Ni3Fe (R-3m, #166); PET-OMat-S (machine-learned potential); heat of formation -0.01 eV atom⁻¹
V2NbTa2C5 (Imm2, #44); PET-OMAD-S (machine-learned potential); heat of formation -0.58 eV atom⁻¹